* PtAl4Si (R-3m), (10-10) surface, 4.9 Å film: N12 near-Fermi-level density of states (DOS, window half-width ≈ 0.2 eV) 0.217 states/eV per atom
* Ti$_3$Ni$_2$Si$_3$ (Cmcm, No. 63), neutral V$_{Ti}$ defect (15-fold site), 48-atom cell: r²SCAN+rVV10 near-Fermi-level density of states (DOS, window half-width ≈ 0.4 eV) 0.613 states/eV per atom
* Cs$_2$TaBr$_6$ (Fm-3m, No. 225), neutral Ta$_{i}$ defect, 36-atom cell, from the pure elements: MACE-MPA-0 (machine-learned potential) E$_f$ 3.3 eV
* chalcopyrite copper aluminum sulfide (I-42d, No. 122), Sb$_{Cu}$ defect, 1 in 10: r²SCAN (remark: doubtful: the cells may differ in a second way, such as a distortion that only some of them made, so their differences needn't come from the stated change) doped-site bond distance d$_{avg}$, averaged over the 4 nearest neighbours 2.707 angstrom
* Co$_2$Cu$_5$ (R-3m, No. 166): MEAM (force field) bulk modulus K 162 GPa
* D022 niobium trialuminide: r²SCAN near-Fermi-level density of states (DOS, window half-width ≈ 0.4 eV) 0.153 states/eV per atom
* TaMoReSe$_6$ (Cm, No. 8), 2D slab, 2 layers: rVV10 calculated minimum direct energy gap 0.876 eV
* MgPd$_2$Cu (P4/mmm, No. 123), neutral B$_{i}$ defect, 32-atom cell, from the pure elements: r²SCAN E$_f$ 0.1 eV
* Co$_3$Pd$_2$ (P3m1, No. 156), Ag$_{Pd}$ defect (site 2 of 4), 25% Ag: PBEsol near-Fermi-level density of states (DOS, window half-width ≈ 0.4 eV) 0.953 states/eV per atom, spin polarization ratio near the Fermi energy -61.52 %, net μ$_{spin}$ per cell 11.17 μ_B, largest local spin magnetic moment μ$_{spin}$ 1.942 μ_B
* BaSn$_2$Te$_3$ (P-1, No. 2): PBEsol lowest ω$_{opt}$(Γ) (< 0 if imaginary) -32.82 cm-1
* Fe$_4$Pt$_5$Ni(110) surface (P4/mmm, No. 123), 7.6 Å film: HISS (remark: doubtful: it includes the strain energy of another functional's geometry) E$_{surf}$ 1.8 J/m²
* HfTi$_3$Al$_2$ (P-3m1, No. 164), Zr$_{Ti}$ defect (14-fold site), 16.7% Zr: WC+SOC near-Fermi-level density of states (DOS, window half-width ≈ 0.4 eV) 0.993 states/eV per atom
* Sn4Ge3Si5 (Pm), Bi substituting for Sn (next to 2 Si and 2 Sn), 1 in 8: mBEEF calculated ε(lowest unoccupied) − ε(highest occupied) 0.000 eV
* Fe$_3$Co (I4/mmm, No. 139): PBEsol+DMFT maximum long-time d-shell magnetic moment in the paramagnetic phase 2.010 μ_B, max. instantaneous d moment 2.450 μ_B
* elemental iron (Fm-3m, No. 225), Ir$_{Fe}$ defect, 1 in 27: HSE06 (remark: doubtful: the cells may be in different spin or electronic states, so their differences needn't come from the stated change) net μ$_{spin}$ per cell 80.69 μ_B
* Mo$_6$GaSi (Pm-3, No. 200): mBEEF near-Fermi-level density of states (DOS, window half-width ≈ 0.4 eV) 0.456 states/eV per atom
* Ni7In3 (C2/m), (010) surface, 3.8 Å film: r²SCAN vacuum work function 4.5 eV
* Ta$_2$Ti$_2$Cu$_3$ (P3m1, No. 156): PET-OMAD-S (machine-learned potential) Hill shear modulus 70.57 GPa, Hill-averaged Young's modulus 183.7 GPa, highest phonon frequency at q = 0 for the cell used in the calculation 317.3 cm-1, ΔE$_{mix}$ vs. P6/mmm Ta$_4$Cu$_3$ and P6/mmm Ti$_4$Cu$_3$ -11.95 meV atom⁻¹, Poisson's ratio (Hill) 0.302, longitudinal wave velocity of the polycrystalline aggregate 4.819 km/s
* Hf3ZrTiSe10 (Cm), sheet, 1 layer: HSE06+D3 VBM depth below vacuum 6.0 eV
* ThSe (Pm-3m), (110) surface, 5.1 Å film: PBEsol E$_{surf}$ 1.1 J/m²
* SrMg$_2$PtIn(100) surface (I4mm, No. 107), 6.6 Å film: HSE06 vacuum work function 3.3 eV
* Pt$_2$NiAg(110) surface (P4/mmm, No. 123), 7.7 Å film: optPBE-vdW vacuum work function 5.3 eV
* Ag$_2$CdSiS$_3$Te (Cm, No. 8): PET-OMat-S (machine-learned potential) bulk modulus K 46 GPa
* Pd$_2$InF$_8$ (C2/m, No. 12): HSEsol near-Fermi-level density of states (DOS, window half-width ≈ 0.4 eV) 0.103 states/eV per atom